DFT results

compound	symmetry	system	functional	remark	result
tetragonal As5BGa2In2	I-4m2, no. 119	+4.5% [110] uniaxial strain, lateral dimensions fixed	PET-OMAD-S (machine-learned potential)	-	lowest ω_opt(Γ) (< 0 if imaginary) 45.24 cm⁻¹
hexagonal C2HfNb	P-6m2, no. 187	-	hybrid DFT (HSE06)	-	atomic volume 13.8 Å³ per atom
NbSi2C3	I-4m2	-	optB88-vdW	-	atomic volume 11.9 Å³ per atom
orthorhombic Mo2NiPt	Pmmm, no. 47	-	DFT (r2SCAN)	-	λ 0.482; conduction-electron mean free path at 300 K 6.438 nm
antifluorite magnesium methanide	-	biaxially strained by +0.75% in the (110) plane	DFT-LDA	-	elastic strain energy 1.061 meV/atom; average in-plane stress (tensile positive) 1.744 GPa
orthorhombic Al5Co	Pmmm, no. 47	-	DFT (PBEsol)	-	lowest ω_opt(Γ) (< 0 if imaginary) 114.9 cm⁻¹
cubic Cu7Ga	Fm-3m, no. 225	-	HSE12s	doubtful: the k-mesh, or the interpolation on it, may be too coarse	electronic DOS in a window of about ±0.2 eV centered on the Fermi energy 0.153 states/eV per atom
tetragonal AlCuHg2S4	I-42m, no. 121	-	hybrid DFT (HSE06)	-	calculated electronic band gap 1.48 eV